Computed values

r2SCAN+SOC run on hexagonal ordered TiW0.5Mo0.5Te4 in No. 187, neutral V(Ti), 48-atom cell, μi = μi(pure element) (remark: doubtful: it includes the strain energy of another functional's geometry) finished: ΔEf = 3.0 eV
rVV10 run on monoclinic CaP2O4H4 in No. 15, neutral V(O) (2-fold site), 44-atom cell, μi = μi(pure element) finished: ΔEf = 4.1 eV
r2SCAN+SOC run on orthorhombic Zr2Hf4C3N3 in No. 25, neutral V(Zr) (site 2 of 2), 24-atom cell, μi = μi(pure element) (remark: doubtful: it includes the strain energy of another functional's geometry) finished: ΔEf = 4.5 eV
DFT (r2SCAN) run on triclinic IrLi3O4 in No. 2, neutral V(O) (next to 1 Ir and 5 Li), 32-atom cell, μi = μi(pure element) finished: ΔEf = 3.6 eV
hybrid DFT (HSE06) run on K2CdPbO4 in P2/m, neutral K vacancy (site 1 of 2), 32-atom cell, from the pure elements (remark: doubtful: it includes the strain energy of another functional's geometry) finished: ΔEf = 3.7 eV
DFT (r2SCAN) run on trigonal Cd2OS in No. 156, neutral V(Cd) (next to 1 O), 36-atom cell, μi = μi(pure element) finished: ΔEf = 3.8 eV
PET-OMat-S (machine-learned potential) run on tetragonal NbTi2C2N in No. 107, neutral V(Ti) (next to 5 C and 1 N), 30-atom cell, μi = μi(pure element) finished: ΔEf = 5.7 eV
N12 run on MnPd9Ni2 in P4/mmm, neutral Mn-on-Ni antisite, 48-atom cell, from the pure elements (remark: doubtful: it includes the strain energy of another functional's geometry) finished: ΔEf = -0.7 eV
MACE-MPA-0 (machine-learned potential) run on triclinic ordered Si0.5Ge0.5 in No. 1, neutral Si(Ge) (site 4 of 7), supercell size: 28 atoms, chemical potential limit: Si-rich finished: ΔEf = 0.0 eV
SevenNet-0 (machine-learned potential) run on BaTiF5 in C2/c, neutral H interstitial, 42-atom cell, from the pure elements finished: ΔEf = 0.1 eV
hybrid DFT (HSE06) run on ZnV2O6 in Amm2, neutral Zn-on-V antisite (7-fold site), 36-atom cell, from the pure elements (remark: doubtful: it includes the strain energy of another functional's geometry) finished: ΔEf = 10.2 eV
DFT (LDA) run on trigonal Zn3Cd3SSe5 in No. 156, neutral V(Cd) (site 3 of 3), 36-atom cell, μi = μi(pure element) (remark: doubtful: it includes the strain energy of another functional's geometry) finished: ΔEf = 3.4 eV
PET-OMat-S (machine-learned potential) run on rhombohedral ZnNiPdSr in No. 160, neutral Pd(Ni), 32-atom cell, μi = μi(pure element) finished: ΔEf = -0.8 eV
DFT (LDA) run on La2Zn2Al3 in P21/m, neutral Al vacancy (9-fold site), 28-atom cell, from the pure elements (remark: doubtful: it includes the strain energy of another functional's geometry) finished: ΔEf = 1.7 eV
DFT (LDA) run on orthorhombic NbTa2HfC4 in No. 25, neutral V(Ta) (site 1 of 2), 32-atom cell, μi = μi(pure element) (remark: doubtful: it includes the strain energy of another functional's geometry) finished: ΔEf = 5.8 eV
DFT (r2SCAN) run on rhombohedral NbZr3HfN5 in No. 160, neutral V(N) (site 4 of 5), 30-atom cell, μi = μi(pure element) finished: ΔEf = 3.5 eV
r2SCAN+D3(BJ)-ATM run on rhombohedral Sb10Se3 in No. 166, neutral V(Se) (3-fold site), supercell size: 52 atoms, chemical potential limit: Sb-rich (remark: doubtful: it includes the strain energy of another functional's geometry) finished: ΔEf = 1.5 eV
hybrid DFT (HSE06) run on tetragonal ordered Ag3In0.5Al0.5 in No. 123, neutral V(Ag) (next to 8 Ag and 4 Al), 32-atom cell, μi = μi(pure element) (remark: doubtful: it includes the strain energy of another functional's geometry) finished: ΔEf = 0.7 eV
SevenNet-0+D3(BJ) (machine-learned potential) run on monoclinic Bi3SbSTe5 in No. 8, neutral V(Te) (site 3 of 5), 30-atom cell, μi = μi(pure element) finished: ΔEf = 1.2 eV
DFT (r2SCAN) run on TiMo2Al8 in Cm, neutral Al vacancy (site 8 of 8), 33-atom cell, from the pure elements finished: ΔEf = 2.1 eV
DFT (r2SCAN) run on orthorhombic GaCsP in No. 71, neutral V(Cs), 30-atom cell, μi = μi(pure element) finished: ΔEf = 1.9 eV
PET-MAD-S 1.6 (machine-learned potential) run on hexagonal close-packed rhodium, neutral V(Rh), 36-atom cell, μi = μi(pure element) finished: ΔEf = 1.8 eV [measured: Rh (Fm-3m): vacancy formation energy 1.71 eV]
r2SCAN+SOC run on tetragonal SnGaZn2Pd4 in No. 123, neutral Ga(Zn) (14-fold site), 32-atom cell, μi = μi(pure element) finished: ΔEf = 0.2 eV
DFT (r2SCAN) run on monoclinic Ni6Ti5Mg in No. 12, neutral Mg(Ti) (site 3 of 3), 24-atom cell, μi = μi(pure element) finished: ΔEf = -0.1 eV